Computed values

Compound  Space group  System  Method  Result
α-quartz silica  P3$_2$21  ($\mathrm{Na_{i}}$ + $\mathrm{B_{Si}}$) complex, q = +1, point group C1  PBEsol at r2SCAN's lattice  mean separation of the defect's boron atom from 3 neighbouring oxygen atoms 1.378 Å
MgO (magnesium oxide)  -  ($\mathrm{V_{O}}$ + $\mathrm{B_{Mg}}$) complex, q = +3, point group Cs  r²SCAN  mean separation of the defect's boron atom from 3 neighbouring oxygen atoms 1.405 Å; net spin magnetic moment 0 Bohr magnetons